| Compound | Space group | Functional | Result | experiment |
|---|---|---|---|---|
| RuCaF₆ | R-3 | HSE | calculated smallest direct gap 2.53 eV | - |
| TiCa₂GeO₆ | P4/mmm | r2SCAN with spin–orbit coupling | valence-band spin-splitting energy 0.00 meV; k-linear spin-splitting coefficient of the valence band 0.00 eV Å; conduction-band spin splitting 0.00 meV; conduction-band spin-splitting constant α 0.00 eV Å | - |
| C12H18 | R-3 | HSE | calculated smallest direct gap 4.97 eV; calculated E_gap with SO coupling 4.94 eV | - |
| GaZnCuMn | Pmmm | r²SCAN | ε2^inter(3 eV) 17; ε2^inter(5 eV) 7.6 | - |
| TiP₂S₈Cl₂ | P2₁/c | r2SCAN+rVV10 | cell volume per atom 25 Å³/atom | - |
| PuPdCsCl₆ | P312 | r2SCAN+U | occupied Pu 5f band center relative to the valence band maximum -0.56 eV; chlorine 3p occupation number per atom 5.4; occupied Cl 3p band center relative to the valence band maximum -2.80 eV | - |
| CuY₃GeS₇ | P6₃ | HSE | calculated smallest direct gap 2.86 eV; calculated E_gap with SO coupling 2.84 eV | band gap 2.12 eV (hexagonal, approximate value) |
| CuPd₅Ti₄ | P4/mmm | r²SCAN | heat of formation -0.5 eV/atom | - |
| C₁₆H₁₆BrNO₄ | Cc | r2SCAN+rVV10 | nitrogen 2p occupation number per atom 3.7; occupied N 2p band center relative to the valence band maximum -6.03 eV; bromine 4p occupation number per atom 5.0; occupied Br 4p band center relative to the valence band maximum -2.43 eV | - |
| Ag₄Mg₂La₃ | C2/m | r²SCAN | ωp 3.05 eV; Fermi velocity vF (rms) 3.94 ×10⁵ m/s; electrical resistivity times electron MFP 22.6 ×10⁻¹⁶ Ω m²; lowest Drude plasma frequency 2.61 eV; Drude plasma energy (maximum over directions) 3.73 eV; product of resistivity and electron mean free path along the most favourable axis 15.8 ×10⁻¹⁶ Ω m² | - |
| CdSrKBr₅ | C2/c | r2SCAN+rVV10 | mean K Bader volume 23.9 Å^3; mean Sr Bader volume 19.6 Å^3; mean Cd Bader volume 21.4 Å^3; mean Br Bader volume 44.7 Å^3 | - |
| YMnS3 | Pnma | r²SCAN | electric field gradient Vzz at Y -2.21 ×10²¹ V/m²; ηQ(Y) 0.97; electric field gradient Vzz at Mn 1.02 ×10²¹ V/m²; ηQ(Mn) 0.58; Mn NQCC (absolute value) 8.15 MHz; maximum manganese nuclear quadrupole resonance (NQR) frequency 2.31 MHz | - |